DD-RSH-CAM with spin-orbit coupling gives Cs2Cd3S4 (Ccce) a theoretical minimum direct energy gap less the fundamental gap with the dielectric-dependent range-separated hybrid DD-RSH-CAM of 0.00 eV.
r2SCAN predicts that a (010) slab of monoclinic Ge2Sb2O9 (C2/c, no. 15) has a specific surface energy of 1.05 J/m2.
HSE06 predicts that monoclinic InGeF7 (P21, no. 4) has a theoretical E_gap of 5.75 eV.
HSE06 predicts that tetragonal LiBa2AgSe2F2 (P-4m2, no. 115) has a theoretical E_g (direct) of 3.00 eV, a theoretical band gap with SOC of 2.89 eV, a calculated density of 5.47 g/cm^3 and a formation energy with respect to competing phases of 19 meV atom⁻¹.
HSE06 predicts that hexagonal SrO (P63/mmc, no. 194) has a theoretical E_gap of 4.53 eV. In the lab, SrO (Fm-3m) shows a band gap of 5.8 eV.
r2SCAN predicts that orthorhombic Mg2Ti5C2N5 (Immm, no. 71) has an average volume per atom of 9.7 Å3/atom.
r2SCAN predicts that Mn2FeRh4Sb (P4/mmm) has a magnetic moment of 0.58 μB/atom.
r2SCAN gives a (10-13) slab of trigonal Co2OsAl3 (P-3m1, no. 164) a work function Φ of 4.76 eV.
r2SCAN+U gives cubic Co2ScAl3O8 (P4332, no. 212) a formation energy from the elements of -2.90 eV atom⁻¹.
r2SCAN predicts that monoclinic Sm4Re3Al5 (P21/m, no. 11) (NM calculation) has a calculated density of 8.96 g/cm^3 and a Fermi-level density of states of 0.66 per eV per atom.
r2SCAN gives La7Ni17 (I-42m) a magnetic moment of 0.00 μB/atom.
r2SCAN+rVV10 predicts that tetragonal Ba7Cu2Bi (P4bm, no. 100) has a calculated density of 4.74 g/cm^3, a formation energy with respect to competing phases of 86 meV atom⁻¹, an atomization energy per atom of 2.87 eV atom⁻¹ and a Fermi-level density of states of 0.57 per eV per atom.
r2SCAN0 gives monoclinic LiSr15(O2)16 (Cm, no. 8) a theoretical E_gap of 2.98 eV.
r2SCAN gives a (101) slab of orthorhombic CsRbCuAs (Pmn21, no. 31) a specific surface energy of 0.23 J/m2.
HSE06 gives monoclinic Pb17BiTi6O36 (Cm, no. 8) a theoretical E_gap of 1.16 eV.
r2SCAN gives a (310) slab of zircon-type DyVO4 a specific surface energy of 0.83 J/m2.
r2SCAN predicts that cubic NiB32As32 (P-43m, no. 215) has an average volume per atom of 13.6 Å3/atom.
r2SCAN predicts that monoclinic ZnAl3GeN5 (Cm, no. 8) has a magnetic moment of 0.00 μB/atom.
HSE06 predicts that monoclinic Rb2MnGaN4 (P2/c, no. 13) has a theoretical E_g (direct) of 1.07 eV.
r2SCAN gives a (010) slab of orthorhombic BaAu (Cmcm, no. 63) a specific surface energy of 0.38 J/m2.
DD-RSH-CAM with spin-orbit coupling predicts that hexagonal LuCuO2 (P63/mmc, no. 194) has a theoretical minimum direct energy gap less the fundamental gap with the dielectric-dependent range-separated hybrid DD-RSH-CAM of 0.39 eV.
r2SCAN predicts that a (100) slab of triclinic ZnGa2TeS3 (P1, no. 1) has a specific surface energy of 0.48 J/m2.
HSE06 predicts that orthorhombic Li3Ba2AgTe4 (Pmc21, no. 26) has a theoretical E_g (direct) of 2.27 eV and a theoretical band gap with SOC of 2.03 eV.
r2SCAN gives cubic NiPtAl2 (Fm-3m, no. 225) a formation energy from the elements of -0.85 eV atom⁻¹.
DD-r2SCANH with spin-orbit coupling predicts that tetragonal ordered Ga0.5Al0.5Sb (I-42d, no. 122) has a lowest direct band-to-band transition energy minus band gap in DD-r2SCANH of 0.20 eV.
r2SCAN predicts that monoclinic AgNiO2 (P21/m, no. 11) has a formation energy from the elements of -0.75 eV atom⁻¹.
r2SCAN predicts that Fe2Ir3 (R-3m) has a formation energy from the elements of -0.08 eV atom⁻¹.
r2SCAN+rVV10 predicts that tetragonal Sr2MgN2 (I4/mmm, no. 139) has a magnetic moment of 0.00 μB/atom.
r2SCAN predicts that CaLaAl2O5F (Cmc21) has a magnetic moment of 0.00 μB/atom.
HSE06 predicts that rhombohedral C49O (R3m, no. 160) has an average volume per atom of 5.6 Å3/atom.
LDA predicts that monoclinic Ti2BC (C2/m, no. 12) has a bulk modulus K of 221 GPa.
RPBE predicts that a (01-12) slab of rhombohedral ScS (R3m, no. 160) has a RPBE ΔE_ads(*N) of -1.04 eV.